1. the aqueous cleavage of the In-O bond of In(OH)2(H2O)-OIn(OH)2(H2O) (a cluster model of In2O3) by acid hydrolysis with H3O⁺, 3 further explicit waters, etchant at 1 mol/L, hydrolysis: r²SCAN-D4/SMD//B3LYP-D4 (remark: this method missed its lab check; the change with temperature is unreliable; the metal has fewer neighbors than in many solids, so may react far more easily than its film; the metal may hold too few waters; ωB97M-V's barriers on metals are below measured ones; forms with a further bridge, which can be much lower, were left out) log10 of the Eyring rate per bond in s⁻¹ (80 °C, 1 mol/L of etchant) 6.5, log10 of the Eyring rate per bond in s⁻¹ (160 °C, 1 mol/L of etchant) 7.9
2. the aqueous cleavage of the Si-Si bond of SiF3-SiH2OH (a cluster model of silicon) by F⁻, 3 further explicit waters, etchant at 1 mol/L, associative path: ωB97M-V/C-PCM//B3LYP-D4 (remark: this method missed its lab check; the change with temperature is unreliable) log10 of the Eyring rate per bond in s⁻¹ (80 °C, 1 mol/L of etchant) 1.2
3. aqueous-phase rupture of the Si-H bond of the Si model Si(SiH3)F2-H by HF2⁻ accompanied by NH4⁺, associative mechanism, 3 additional explicit waters, preformed etchant complex at 1 mol/L: r²SCAN-D4/SMD//B3LYP-D4 (remark: this method missed its lab check; the change with temperature is unreliable) log10 of the Eyring rate per bond in s⁻¹ (80 °C, 1 mol/L of preassociated etchant) 7.1
4. aqueous cleavage of the B-O bond of B(OH)2-OPO(OH)2 (a cluster model of borophosphosilicate glass) by water (helped by H3PO4), with 3 extra explicit water molecules and 1 M etchant, via an associative route: ωB97M-V/C-PCM//B3LYP-D4 (remark: this method missed its lab check; the change with temperature is unreliable) log10 of the Eyring rate per bond in s⁻¹ (80 °C, 1 mol/L of etchant) 6.0
5. the aqueous oxidation of the Si-H bond of SiH(GeH3)(OH)-H (a cluster model of SiGe) by peracetic acid, 3 further explicit waters, etchant at 1 mol/L, multistep oxidation: PBE0-D3(BJ)/SMD//B3LYP-D4 (remark: this method missed its lab check; the change with temperature is unreliable) log10 of the Eyring rate per bond in s⁻¹ (80 °C, 1 mol/L of etchant) -1.8
6. the aqueous cleavage of the Si-O bond of Si(C6H5)(OH)2-OSiH3 (a cluster model of a low-k film or a silane's monolayer) by HF2⁻, 3 further explicit waters, etchant at 1 mol/L, associative path: LC-ωPBE-D3(BJ)/SMD//B3LYP-D4 (remark: this method missed its lab check; the change with temperature is unreliable) log10 of the Eyring rate per bond in s⁻¹ (80 °C, 1 mol/L of etchant) 3.9
7. H2O2 cleavage of the Al-N bond in Al(OH)2(H2O)-NHAl(OH)2(H2O), a cluster model of AlN, in aqueous solution, with the O-O bond of H2O2 left intact, plus 3 explicit H2O, etchant conc. 1 M, route beginning with attachment of the incoming group to the metal: r²SCAN-D4/SMD//B3LYP-D4 (remark: this method missed its lab check; the change with temperature is unreliable; the metal has fewer neighbors than in many solids, so may react far more easily than its film; the metal may hold too few waters; ωB97M-V's barriers on metals are below measured ones; forms with a further bridge, which can be much lower, were left out) log10 of the Eyring rate per bond in s⁻¹ (80 °C, 1 mol/L of etchant) 3.3
8. breaking of the Al-As bond in a cluster model of AlAs, AlCl2(H2O)-AsH2, on reaction with H3PO4 in the aqueous phase, plus 3 explicit H2O, etchant conc. 1 M, route beginning with attachment of the incoming group to the metal: ωB97M-V/C-PCM//B3LYP-D4 (remark: this method missed its lab check; the change with temperature is unreliable; the metal has fewer neighbors than in many solids, so may react far more easily than its film; the metal may hold too few waters; ωB97M-V's barriers on metals are below measured ones) log10 of the Eyring rate per bond in s⁻¹ (80 °C, 1 mol/L of etchant) 3.0, log10 of the Eyring rate per bond in s⁻¹ (160 °C, 1 mol/L of etchant) 4.7
9. reaction SiHF2-SiH3 + NH2O⁻ (Si-Si cleavage, aqueous, Si cluster model), with 3 extra explicit water molecules and 1 M etchant, via an associative route: LC-ωPBE-D3(BJ)/SMD//B3LYP-D4 (remark: this method missed its lab check; the change with temperature is unreliable) log10 of the Eyring rate per bond in s⁻¹ (80 °C, 1 mol/L of etchant) 4.2
10. breaking of the Si-Ge bond in a cluster model of SiGe, Si(GeH3)(OH)F-GeH3, on reaction with OH⁻ in the aqueous phase, with 3 extra explicit water molecules and 1 M etchant, via an associative route: ωB97M-V/C-PCM//B3LYP-D4 (remark: this method missed its lab check; the change with temperature is unreliable; ωB97M-V's barriers for Ge and SiGe are far above those from measured etch rates) log10 of the Eyring rate per bond in s⁻¹ (80 °C, 1 mol/L of etchant) 6.6
11. breaking of the Ti-O bond in a cluster model of TiO2, TiF3-OTi(OH)3, on reaction with OH⁻ in the aqueous phase, 3 additional explicit water molecules, 1 M etchant, hydrolysis: ωB97M-V/C-PCM//B3LYP-D4 (remark: this method missed its lab check; the change with temperature is unreliable; rough, as its top isn't a saddle; the metal has fewer neighbors than in many solids, so may react far more easily than its film; the metal may hold too few waters; ωB97M-V's barriers on metals are below measured ones; forms with a further bridge, which can be much lower, were left out) log10 of the Eyring rate per bond in s⁻¹ (80 °C, 1 mol/L of etchant) 6.6
12. the aqueous cleavage of the Si-Ge bond of Si(GeH3)(OH)2-GeH3 (a cluster model of SiGe) by OH⁻, 2 further explicit waters, etchant at 1 mol/L, associative path: ωB97M-V/C-PCM//B3LYP-D4 (remark: this method missed its lab check; the change with temperature is unreliable; ωB97M-V's barriers for Ge and SiGe are far above those from measured etch rates) log10 of the Eyring rate per bond in s⁻¹ (80 °C, 1 mol/L of etchant) 5.3